Crystal	Symmetry	Case	Functional	Result
TlI-type SnS	-	biaxially strained by +1% in the (001) plane	r2SCAN	energy relative to the unstrained cell 0.798 meV/atom; mean in-plane stress, positive in tension 0.562 GPa
TiCuB	No. 164	biaxially strained by -1.5% in the (0001) plane	PET-MAD-S 1.6 (machine-learned potential)	energy relative to the unstrained cell 4.802 meV/atom; mean in-plane stress, positive in tension -4.592 GPa
AsSb5	Cm	-0.8% biaxial strain in the (001) plane	r2SCAN+D3(BJ)	energy relative to the unstrained cell 0.550 meV/atom; mean in-plane stress, positive in tension -0.373 GPa
Cu<sub>2</sub>HfTe<sub>3</sub>	No. 12	-3.6% strain along [100], no Poisson relaxation	r2SCAN	energy relative to the unstrained cell 10.36 meV/atom; uniaxial stress, positive in tension -3.725 GPa